Task: estimate the PBEsol ΔSCF on r2SCAN+rVV10 geometries result for an I atom (bonded to 3 Mo of the surface; one of 2 alike) of reacted SiH2I2 (split into Si (on Mo), 2 × H (on Mo) and 2 × I (on Mo)) on bare Mo(110) (coverage 0.89 per nm²) (remark: its lab check passed, but had no case like this; other products may be lower).
Answer: core-level I 3d5/2 binding energy (from the Fermi level, calibrated to one measured line) 620.23 eV

Q: What does hybrid DFT (HSE06) give for monoclinic (P21/c) ZrO2 with La on 12.5% of the cation sites and compensating vacancies on 3.12% of the O sites, with the dopants clustered on neighbouring sites (stress-free, Zr28La4O62 cell) (remark: not checked against measurements; a more distorted form of the stress-free monoclinic phase is lower)?
A: The calculated band gap (counting any defect levels) is 5.43 eV.

Q: What does ωB97M-V//ωB97X-D3(BJ) give for the gas-phase dissociative ionization e⁻ + MoO2Cl(OiPr) → MoO2(OiPr) + Cl⁺ + 2 e⁻ (remark: not checked against measurements)?
A: The thermochemical threshold energy at 0 K is 17.21 eV.

Task: estimate the r2SCAN + T-matrix and Boltzmann transport result for Te_C in C [Fd-3m] (net charge -1 e, 1 unpaired e⁻, Te relaxed away from the ideal site, free-carrier scattering not included) (remark: this method missed its lab check on dopants that give free carriers; leaves out scattering by the defect's spin or reorientation).
Answer: threshold defect concentration (lowering the lattice thermal conductivity at 300 K by 10%) 6.8e+17 cm⁻³ and threshold defect concentration (lowering the lattice thermal conductivity at 300 K by 50%) 9.4e+18 cm⁻³

Q: What does transition-state theory on rev-vdW-DF2//r2SCAN+rVV10 give for the reaction [C2H3O2]* + Zr(NMe2)4 → NMe2* + [C2H3O2]Zr(NMe2)3* (Zr(NMe2)4 = tetrakis(dimethylamido)zirconium) at a full inhibitor layer of acetic acid (bound by AcOH → C2H3O2* + ½ H2; 6.7 per nm²), less one molecule per cell, on pristine Cu(111) (1.48 nm² surface unit cell, gas-phase pressure of 10 Pa) (remark: not checked against measurements; from a constrained structure, not a true saddle; the top may be a constrained point on the way into the layer; with estimated vibrations)?
A: The log10 of the rate constant of the reaction from the adsorbed state in s⁻¹ (250 °C) is 5.1.

Q: What does r2SCAN+rVV10 give for wurtzite GaN doped with 41.7% Sc on the cation sites ((0001) film, equibiaxial strain -1%, one SQS realization, cell contents Ga28Sc20N48)?
A: The mean Bader charge of Ga is 1.64 e, the mean Bader charge of Sc is 1.88 e and the mean Bader charge of N is -1.74 e.

Task: estimate the LAK ΔSCF on r2SCAN geometries result for a metal with a share of the trapped electrons at an O vacancy (charge 0) in amorphous oxide with a metal composition of In:Ga:Zn = 1:1:4 (remark: not checked against measurements; a learned potential made the glass; some sites include a lasting rearrangement of the glass).
Answer: core-level Ga 2p binding-energy shift (relative to its element's mean in the defect-free film, mean over 8 sites where that is Ga) -0.30 eV, core-level Ga 2p binding-energy shift (relative to its element's mean in the defect-free film, lowest of 8 sites where that is Ga) -0.66 eV, core-level Ga 2p binding-energy shift (relative to its element's mean in the defect-free film, highest of 8 sites where that is Ga) -0.01 eV and scatter (1σ) of the core-level Ga 2p binding-energy shift (over 8 sites where that is Ga) 0.18 eV

Task: estimate the optB88-vdW//r2SCAN+rVV10 result for the reaction CoCp(CO)2 → C7H4CoO2* + H* (by C-H scission; CoCp(CO)2 = dicarbonyl(cyclopentadienyl)cobalt) on pristine W(110) (supercell area of 1.13 nm²) (remark: r2SCAN+rVV10 missed its lab check on barriers).
Answer: transition-state energy (relative to the separated reactants) -3.23 eV

Q: What does PBE0-D3(BJ)/SMD//B3LYP-D4 give for the aqueous cleavage of the Ga-O bond of [Ga(OH)3-OSi(OH)3]⁻ (a cluster model of a silicate of Ga) by H2O2 (keeping its O-O bond) (3 further explicit waters, etchant at 1 mol/L, a path on which the metal first binds the new group) (remark: this method missed its lab check; includes the metal's uptake of water; the metal may hold too few waters; forms with a further bridge, which can be much lower, were left out)?
A: The Gibbs energy of the product complex relative to the separated reactants (25 °C) is 11.0 kJ/mol.

Task: estimate the optB86b-vdW result for a rhombohedral-stacked WSe2 bilayer in the AbA BcB configuration (out-of-plane pressure of 0.5 GPa, stacking labeled bottom to top, anions in uppercase) (remark: not checked against measurements).
Answer: electrostatic potential step (vacuum above minus below) -57.8 mV, interlayer shear mode of rigid layers 16.0 cm-1, interlayer breathing mode of rigid layers 27.7 cm-1, splitting of the top two valence bands at K 67 meV and mean electrostatic potential at the upper layer's atoms minus the lower's -55.7 mV

Task: estimate the PBEsol ΔSCF on r2SCAN+rVV10 geometries result for a Cl atom (bonded to Al; accepting an H bond from N; one of 2 alike) of intact adsorbed AlMeCl2 on (0001) face of beta-Si3N4 bearing 6.0 NH2 and 6.0 NH species per square nanometre (adsorbed at a surface density of 0.67 × 10¹⁴ per cm²) (remark: its lab check passed, but had no case like this).
Answer: core-level Cl 2p3/2 binding energy (from the vacuum level of the adsorbate-free surface, calibrated to one measured line) 202.92 eV

Q: What does transition-state theory on RPBE//r2SCAN+rVV10 give for the etch step H2O2(g) → H2O (near the surface, with no covalent bond to it) + O (on the site's own Si and its neighbour Si), with the surface's Si-Si parted (the first reaction of H2O2 near the Si-Si back bond of (*O)(*Si)(*SiH)SiH; O inserted in one of its back bonds) on Si(100) 2×1 with both atoms of every dimer bearing one H (cell area 1.18 nm²) (remark: r2SCAN+rVV10 missed its lab check on barriers; another bond may react more easily)?
A: The log10 of the rate of crossing the barrier in s⁻¹ (from the gas at 1 Torr, per free site, 25 °C) is -7.6, the log10 of the rate of crossing the barrier in s⁻¹ (from the gas at 1 Torr, per free site, 250 °C) is -3.4 and the log10 of the rate of crossing the barrier in s⁻¹ (from the gas at 1 Torr, per free site, 600 °C) is -0.9.